First-principles data

## interstitial O near the interface of amorphous HfO2 on amorphous In2O3, 1.1 Å into the amorphous In2O3 from interface 2, bonded to 2 In + 1 O at charge +2, bonded to 1 Hf + 3 In at charge -2
HISS results
remark: one site in one model; a metastable level in HSE06; includes a wider rearrangement of the stack; the defect moves or rebonds away from this site; not converged with the cell's size; the same calculation in HSE06 missed its lab check
defect level (-1/-2) above EV of a-In2O3: 1.78 eV